Formula & Space group & Functional & HSE06 limited electron DOS mass [m_0] \\
\hline
Ca3AsBr3 & Pm-3m, #221 & derived from a calculation of masses (PBEsol's bands fitted to HSE06's, without spin-orbit coupling) & 1.14 \\
Ca3S2Br2 & R-3m, #166 & derived from a calculation of masses (PBEsol's bands fitted to HSE06's, without spin-orbit coupling) & 0.99 \\
InCl & Cmcm, #63 & derived from a calculation of masses (PBEsol's bands fitted to HSE06's, without spin-orbit coupling) & 0.47 \\
SrBe2As2 & P-3m1, #164 & derived from a calculation of masses (PBEsol's bands fitted to HSE06's, without spin-orbit coupling) & 1.34 \\